Calculated properties

Pt(111)/wz-Al0.67Sc0.33N(0001)/Pt(111) heterostructure under short-circuit conditions, 8 cation planes thick, ordered alloy with zigzag chains of the rarer cation, fcc Pt strained to fit the film, abrupt single-domain model, with Sc in place of all the outermost cations at its top interface
functional: LDA on r²SCAN+rVV10 geometries
remark: not checked against measurements
up-polarity energy with respect to down polarity: -0.55 J/m²

CHCHCHCHCC/Rh(100)
functional: rev-vdW-DF2
remark: this method missed its lab check
formation energy with CH4(g) and H2(g) as reference states: 5.17 eV

gaseous LaH(iPr)2⁺, doublet, cation of: hydridodiisopropyllanthanum
functional: ωB97X-D3(BJ)
Hirshfeld atomic charge of La: 0.85 e
Hirshfeld charge of the monatomic H ligand on the La center: -0.25 e
least positive Hirshfeld charge on one isopropyl ligand: 0.00 e
most positive Hirshfeld charge on one isopropyl ligand: 0.40 e
Hirshfeld ρ_s(La): 0.11
Hirshfeld spin population of the monatomic H ligand on the central La: 0.01

the reaction Si2H6* → SiH3SiH2* + H* on Si-terminated tetragonal WSi2(112) precovered with 4.8 CH3 per nm², 1.24 nm² cell
functional: r²SCAN+rVV10//rev-vdW-DF2
remark: not checked against measurements; the layer rearranges into a higher form than its reference, and a lower one may exist
reaction energy at infinite separation of the adsorbed species: 0.05 eV

atomic N adsorbed on bare diamond(100), with symmetric dimers (2×1), coverage 0.99 per nm²
functional: RPBE-D3//r²SCAN+rVV10
remark: the same calculation in r2SCAN+rVV10 missed its lab check
adsorption energy, negative when adsorption is favourable: -3.96 eV
E(adsorbate/surface) − E(surface) − ½E(N2): 1.10 eV

rutile GeO2 (P42/mnm), complex of nitrogen substituting for oxygen and fluorine substituting for oxygen, charge +1, spin 1/2, about C2v symmetry, nucleus: O with 3 Ge at 1.88 to 1.92 Å, 2.7 Å from the atom with the most spin, mean of 4 alike
functional: PBEsol on HSE06 geometries
a_iso(¹⁷O): -0.98 MHz
¹⁷O dipolar hyperfine coupling T (A∥ = a_iso + 2T): -3.94 MHz
oxygen-17 quadrupole coupling constant (QCC): 7.29 MHz
spin density integrated over the atom's Voronoi cell: 0.020 electrons

bare Si(100), with buckled dimers (p(2×2)), one impact of a neutral 25 eV Kr atom, incident along the normal, on a line that passes 1.79 Å from Si at the top and 0.84 Å from Si 1.4 Å below the top, slab at 0 K
functional: r²SCAN molecular dynamics
remark: one trajectory, not a mean
largest depth attained by Kr along the inward normal from the uppermost host atom (negative above it): 1.96 Å
minimum over time of the distance from the projectile to the nearest Si atom: 2.00 Å
maximum recoil energy of any Si target atom: 2.81 eV

reaction Ru(dmbd)* → Ru(CH3C(CH)C(CH2)CH3)* + H* on Ru/Si-terminated CsCl-type RuSi(110) precovered with 14.4 Si per nm², 0.97 nm² cell, dmbd: 2,3-dimethylbutadiene
functional: RPBE//rev-vdW-DF2
remark: the barrier may be too high, as the path starts above the reactants' lowest state; the surface itself rearranges; the layer rearranges into a higher form than its reference, and a lower one may exist; the barrier may be too low, as DFT didn't follow the whole path; it binds differently on the clean surface
E_TS(covered) − E_TS(clean), both relative to the gas phase: -0.57 eV

V_O defect in the interface region of a-Al2O3 on a-InGaZnO4, 0.4 Å into the amorphous Al2O3 from interface 2
functional: r2SCAN meta-GGA
remark: one site in one model; one charge is only metastable; the defect moves or rebonds away from this site; an unsure charge correction; a lower structure may be missing; the same calculation in HSE06 missed its lab check
+2/+1 trap level above the valence band edge of amorphous InGaZnO4: 4.21 eV

hydroxylated (0001) surface of hexagonal La2O3 with 10.0 OH groups per nm², surface O atom (bonded to H and 2 La, and to Al of the adsorbate; 0.2 Å above the adsorbate-free surface's top heavy atom) beside the adsorbed product of the step O-H* + AlMe3 → O-AlMe2* + CH4, coverage 0.83 per nm²
functional: r²SCAN+rVV10
remark: one of several forms of this termination; the surface is metastable, as it has a lower form; the product may have lower forms
interatomic distance between bonded O and H atoms: 0.96 Å
shortest O–La bond length: 2.64 Å
longest O–La bond length: 2.72 Å
O–Al bond length to the adsorbate: 1.86 Å

amorphous InGaZnO_x (In/Ga/Zn molar ratio 1/3/2), O atom (bonded to 1 In, 1 Ga and 2 Zn; 3.91 Å from the defect) at interstitial H (charge -1; as H on metal; nearest metals Zn at 1.8 Å, In at 2.0 Å, Zn at 2.6 Å, Ga at 2.8 Å and Ga at 2.9 Å)
functional: LAK on r²SCAN geometries
remark: such values missed their lab check; a learned potential made the glass; usually not the lowest form at this charge
¹⁷O NMR quadrupolar coupling parameter C_Q: -3.03 MHz

0.25 ML O(fcc)/Ir(111)-(2×2), C atom (bonded to 2 H, N and C) of intact adsorbed HNEtMe, coverage 0.98 per nm²
functional: RPBE ΔSCF on r²SCAN+rVV10 geometries
remark: not checked against measurements
core-level C 1s binding-energy shift (relative to C bonded to 2 H, N and C in gaseous HNEtMe, after adding the adsorbate-free surface's work function): -0.53 eV